[r2SCAN] F at the Σ3 (112)[1-10] CTB in BCC Mo, interstitial, 8.22 solute atoms per nm² (remark: the solute changed the boundary's structure): shortest fluorine-molybdenum distance = 2.17 Å, shortest F–F interatomic distance = 2.73 Å, Bader charge on the fluorine solute = -0.79 e, segregation-induced normal expansion of the grain boundary, relative to the undecorated boundary = 0.88 Å